DFT results

compound & theory & n-type doping limit below the conduction-band bottom [eV] & p-type doping limit above the valence-band top [eV] \\
\hline
clinoenstatite-type MgGeO$_3$ & the study of doping limits (r2SCAN, against HSE06's band edges) & -0.20 & 1.37 \\